First-principles data

harmonic transition-state theory on rev-vdW-DF2 run on CH3OH* → CH2OH* + H* on Rh(211) with 1.7 hfac ligands per nm² preadsorbed, 1.78 nm² cell, hfac: hexafluoroacetylacetonate (remark: this method missed its lab check on clean surfaces' barriers; the layer has a lower arrangement that the search missed; the layer rearranges into a higher form than its reference, and a lower one may exist; the search may have missed a lower arrangement of the layer) finished: decadic logarithm of the forward rate coefficient in s⁻¹ at 200 °C = 7.7, decadic logarithm of the forward rate coefficient in s⁻¹ at 300 °C = 8.4, decadic logarithm of the forward rate coefficient in s⁻¹ at 400 °C = 8.9, log10 of the backward rate constant in site⁻¹ s⁻¹ at 300 °C and unit coverages = 6.9
harmonic transition-state theory on optB88-vdW//rev-vdW-DF2 run on AlH3–N(CH3)3 bond cleavage in adsorbed AlH3(N(CH3)3), leaving AlH3* and N(CH3)3*, on the Al/Ru-terminated (110) surface of RuAl (remark: the same calculation in rev-vdW-DF2 missed its lab check on barriers; it probably has a faster way to split) finished: decadic logarithm of the forward rate coefficient in s⁻¹ at 200 °C = 6.9, decadic logarithm of the forward rate coefficient in s⁻¹ at 300 °C = 8.2, decadic logarithm of the forward rate coefficient in s⁻¹ at 400 °C = 9.0, log10 of the backward rate constant in site⁻¹ s⁻¹ at 300 °C and unit coverages = 9.1, log10 of the reactive sticking coefficient at 300 °C = 0.0
harmonic transition-state theory on RPBE//rev-vdW-DF2 run on the reaction Mo(CH2CHCH2)Cp(CO)2* → Mo(CH2CHCH2)Cp(CO)* + CO* on Mo(111) finished: decadic logarithm of the forward rate coefficient in s⁻¹ at 200 °C = 6.8, decadic logarithm of the forward rate coefficient in s⁻¹ at 300 °C = 8.0, decadic logarithm of the forward rate coefficient in s⁻¹ at 400 °C = 8.8, log10 of the reactive sticking coefficient at 300 °C = 0.0
harmonic transition-state theory on RPBE//rev-vdW-DF2 run on CH3OH(ads) → CH3O(ads) + H(ads) on Ru(10-15) with 2.2 nm⁻² of preadsorbed trimethylenemethane, 1.35 nm² cell, tmm: trimethylenemethane (remark: the layer rearranges into a lower form than its reference; the layer has a lower arrangement that the search missed; counts from the reactant's rearranged layer; the top may be too high, as its layer is in a higher form than the reactant's; the search may have missed a lower arrangement of the layer) finished: decadic logarithm of the forward rate coefficient in s⁻¹ at 200 °C = 11.1, decadic logarithm of the forward rate coefficient in s⁻¹ at 300 °C = 11.4, decadic logarithm of the forward rate coefficient in s⁻¹ at 400 °C = 11.7, log10 of the backward rate constant in site⁻¹ s⁻¹ at 300 °C and unit coverages = 4.2
harmonic transition-state theory on r²SCAN+rVV10//rev-vdW-DF2 run on reaction CN* → C* + N* on Ir(211) precovered with 3.7 CHC per nm², 1.09 nm² cell (remark: the same calculation in rev-vdW-DF2 missed its lab check on clean surfaces' barriers; the barrier may be far too high, as the path may not begin at the reactant's lowest pose; the layer rearranges into a higher form than its reference, and a lower one may exist; the search may have missed a lower arrangement of the layer) finished: decadic logarithm of the forward rate coefficient in s⁻¹ at 200 °C = -10.4, decadic logarithm of the forward rate coefficient in s⁻¹ at 300 °C = -6.4, decadic logarithm of the forward rate coefficient in s⁻¹ at 400 °C = -3.7, log10 of the backward rate constant in site⁻¹ s⁻¹ at 300 °C and unit coverages = -0.6